Calculated properties

DFT (r2SCAN) gives Ta5Au [Cmmm] a C11 of 256 GPa, a C12 of 186 GPa, a C13 of 191 GPa, a C22 of 320 GPa, a C23 of 134 GPa and a C33 of 286 GPa.
DFT (r2SCAN) predicts that monoclinic HgZnF₅ [C2/c] has an ε_2^inter(3 eV) of 0.57 and an ε_2^inter(5 eV) of 0.27.
r²SCAN+rVV10 gives triclinic C₁₁H₁₂N₂OS [P1̄] a dE_g/dP of -111 meV/GPa, a calculated bandgap volume deformation potential α_V of 1.37 eV, a calculated derivative of the smallest direct gap with respect to ln V of 0.98 eV and a K of 12.3 GPa.
DFT (r2SCAN) predicts that orthorhombic LiAgZn₂F₈ [Cmmm] has an effective hole mass parallel to b of 0.71 m₀ and a hole mass along the a-axis of 20 m₀.